Simulation summary

DD-RSH-CAM run on ferroelectric LiNbO3, Ag interstitial (Ag_i) (remark: a lower state may be missing; less sure for a partly filled d or f shell; the guest may have taken a host atom's site; this method missed its lab check) finished: transition level ε(+1/0) measured from the VBM = 5.24 eV, transition level ε(+1/0) measured down from the CBM = 0.96 eV, transition level ε(0/-1) measured from the VBM = 5.68 eV, transition level ε(0/-1) measured down from the CBM = 0.52 eV
r²SCAN ΔSCF on HSE06+D3(BJ) geometries run on amorphous HfO2/monolayer WSe2 stack, W atom (bonded to 5 Se at 2.49 to 2.53 Å and 2 W at 3.08 Å; 2.5 Å from the defect's centre; 3.2 Å into the monolayer WSe2 from the other interface) at a Se vacancy (charge 0; 1.6 Å into the monolayer WSe2 from the interface) in a stack (remark: atoms' shifts narrowly missed their lab check; one small model of the interface) finished: ΔBE (W 4f, same atom, with defect minus without) = 0.02 eV
DFT-HSE06 run on MgAl2O4 spinel [Fd-3m, #227], O-site Br (BrO) (remark: a charge may not be stable; the carriers may be the host's own; a further charge may be stable; this method missed its lab check) finished: most positive thermodynamically stable charge state = 2 e
DFT-PBEsol run on Ca-Nb co-doped Pbcn HfO2 (6.25 cat.% Ca, 12.5 cat.% Nb), no applied stress, one SQS realization with cell contents Hf26Nb4Ca2O64 (remark: not checked against measurements) finished: ΔE relative to the polar Pca2_1 phase = 48.6 meV per formula unit
optB88-vdW//rev-vdW-DF2 run on elementary step SiH3CH3* → SiH2CH3* + H* on CoSi2(111) (Si termination) with CH2CHCH2 pre-adsorbed at 6.3 per nm², 1.12 nm² of surface per periodic cell (remark: not checked against measurements; the surface itself rearranges; the layer rearranges into a higher form than its reference, and a lower one may exist; the search may have missed a lower arrangement of the layer) finished: ΔE of reaction with adsorbates at infinite separation = 0.57 eV
DFT-PBEsol run on Ca-doped polar orthorhombic Hf0.5Zr0.5O2 (Pca2₁) with Ca on 6.25% of cation sites and charge-compensating vacancies on 3.12% of O sites, (001) layer, -2% biaxial strain, one quasi-random Hf15Zr15Ca2O62 structure, lowest polarization-inversion path found with no constraint on the path, 32 formula units (remark: not checked against measurements; the path passes a structure below both polar states) finished: energy barrier for polarization reversal = 17.4 meV per formula unit
DD-PBE0 on HSE06 geometries run on MgO [Fm-3m, #225], Ga–H complex (Ga_Mg–H_i), charge -1, spin 1/2, about C3v symmetry, nucleus: O with 6 Mg at 2.03 to 2.19 Å and 1 H at 2.09 Å, 3.7 Å from the atom with the most spin (remark: this charge is never the stable one) finished: ¹⁷O A_iso = -22.8 MHz, anisotropic part b of the ¹⁷O hyperfine interaction (A∥ = a_iso + 2b) = -3.68 MHz, quadrupolar coupling constant χ of oxygen-17 = 1.07 MHz, Voronoi spin population of the atom = 0.021 electrons
rev-vdW-DF2//r²SCAN+rVV10 run on I-terminated Si(100)-(2×1) (one I per dimer atom), etch step (*Si)2(*SiI)SiI + Cl2(g) → (*Si)2SiICl + *SiICl (Cl2 breaking the Si-Si dimer bond), computational cell spanning 1.18 nm² in the surface plane (remark: r2SCAN+rVV10 missed its lab check on barriers; a lower path may exist; includes the strain of a crowded layer; the saddle may be that of another motion) finished: forward barrier from the adsorbed state = 1.28 eV, transition-state energy minus the sum of the isolated reactant energies = 1.01 eV, Ea,rev (from an intermediate) = 0.95 eV, effective activation energy Ea,eff (greatest rise from any state to any later state) = 1.28 eV